Calculated properties

We ran ωB97M-V/SMD//B3LYP-D4 with 12 explicit outer waters plus a DLPNO-CCSD(T) correction found without them on the aqueous half-reaction [SnF3(OH)(H2O)2] + 2 e⁻ ⇌ [SnF3(OH)]²⁻ + 2 H2O (remark: the method's mean absolute error on like measurements is 0.09 V) and found that its standard reduction potential vs. SHE is -0.39 V.
We ran ωB97M-V/SMD//B3LYP-D4 with 12 explicit outer waters on the aqueous half-reaction [Pd(OH)3(H2O)3]⁺ + 2 H⁺ + 2 e⁻ ⇌ [Pd(OH)(H2O)3]⁺ + 2 H2O (remark: the method's mean absolute error on like measurements is 0.19 V) and found that its standard reduction potential vs. SHE is 1.62 V.
We ran ωB97M-V/SMD//B3LYP-D4 with no outer waters on the aqueous half-reaction [MoOF(OH)3]⁻ + H2O + H⁺ + e⁻ ⇌ [MoF(OH)4(H2O)]⁻ (remark: this method missed its lab check; the method's mean absolute error on like measurements is 0.49 V) and found that its standard reduction potential vs. SHE is -0.64 V.
When the aqueous half-reaction [Ru(C2H3O2)(H2O)5]²⁺ + e⁻ ⇌ [Ru(C2H3O2)(H2O)5]⁺ (ligand, in any protonation state: acetate) is calculated with r2SCAN-D4/SMD//B3LYP-D4 with no outer waters and a literature proton hydration energy (remark: the same calculation in ωB97M-V/SMD missed its lab check; the method's mean absolute error on like measurements is 0.26 V), the standard reduction potential vs. SHE is -0.01 V.
We ran ωB97M-V/SMD//B3LYP-D4 with 12 explicit outer waters on the aqueous [Co(SO4)(H2O)5]⁺/[Co(SO4)(H2O)5] redox couple (ligand, in any protonation state: sulfate) (remark: the method's mean absolute error on like measurements is 0.19 V) and found that its standard reduction potential vs. SHE is 1.72 V.
When the aqueous half-reaction [RuF(OH)4(H2O)]⁻ + e⁻ ⇌ [RuF(OH)4(H2O)]²⁻ is calculated with PBE0-D3(BJ)/SMD//B3LYP-D4 with 12 explicit outer waters (remark: the method's mean absolute error on like measurements is 0.19 V; a structure keeps a stray imaginary mode), the standard reduction potential vs. SHE is -0.10 V.
When the aqueous half-reaction [RuOF4(OH)]⁻ + 2 H⁺ + 2 e⁻ ⇌ [RuF4(OH)(H2O)]⁻ is calculated with PBE0-D3(BJ)/SMD//B3LYP-D4 with no outer waters (remark: the same calculation in ωB97M-V/SMD missed its lab check; the method's mean absolute error on like measurements is 0.38 V), the standard reduction potential vs. SHE is 1.59 V.
When the aqueous half-reaction [MnF3(H2O)3] + e⁻ ⇌ [MnF3(H2O)3]⁻ is calculated with ωB97M-V/SMD//B3LYP-D4 with 12 explicit outer waters (remark: the method's mean absolute error on like measurements is 0.19 V), the standard reduction potential vs. SHE is 0.70 V.